Computed values

1. Ba₂SrTi₃O₉ (Cmmm, #65), -1.2% uniaxial deformation along [100]: DFT-r2SCAN (remark: doubtful) hole mass (harmonic mean over directions) 1.177 m_e
2. β-SiC, -1.5% uniaxial deformation along [001]: DFT-PBE hole mass (harmonic mean over directions) 0.490 m_e, energy relative to the unstrained cell 2.359 meV/atom, uniaxial stress, positive in tension -4.688 GPa [measured: unstrained SiC (3C, F-43m): hole mass 0.45 m_e]
3. pyrochlore Bi₂Sn₂O₇ (Fd3̄m, #227), -1% uniaxial deformation along [001]: DFT-PBE (remark: doubtful) hole mass (harmonic mean over directions) 3.191 m_e
4. InAl₅P₂As₄ (Pmm2, #25), +2.4% (010) biaxial strain, out-of-plane dimension fixed: DFT-r2SCAN hole mass (harmonic mean over directions) 0.263 m_e
5. TlGa₂AlP₄ (Pm, #6): DFT-PBE hole mass (harmonic mean over directions) 0.175 m_e
6. GaYN₂ (R3m, #160): MS2 (remark: doubtful) hole mass (harmonic mean over directions) 1.614 m_e
7. ordered Ga₀.₂Al₀.₈As (Cm, #8): mBJ hole mass (harmonic mean over directions) 0.286 m_e
8. SbAlO₃ (P4mm, #99): rev-vdW-DF2 hole mass (harmonic mean over directions) 0.449 m_e
9. Sc₂AlN₃ (C2/m, #12): GLLB-SC hole mass (harmonic mean over directions) 0.452 m_e
10. Sr2H2ClBr (P4mm): AM05 hole mass (harmonic mean over directions) 0.819 m_e
11. MgSnO2 (P4mm): DFT (LDA) hole mass (harmonic mean over directions) 3.110 m_e
12. InY2AlN4 (P3m1), +1% biaxial strain in the (0001) plane: DFT (LDA) hole mass (harmonic mean over directions) 1.931 m_e